Computed values

Task: estimate the r²SCAN result for Si12O23 (P1).
Answer: ratio of the heavier carrier's mean mass to the lighter one's 9.01

Task: estimate the r²SCAN result for CsGeAs3O6 (R3m).
Answer: ratio of the heavier carrier's mean mass to the lighter one's 21.31